DFT results

YGeBi (Cmcm), (001) surface, 12.4 Å film; GGA-PBEsol; DOS near E_F (about ±0.2 eV): 0.530 states/eV per atom
VHf3NbC5 (Imm2), (010) surface, 6.7 Å film; MGGAC; DOS near E_F (about ±0.2 eV): 0.291 states/eV per atom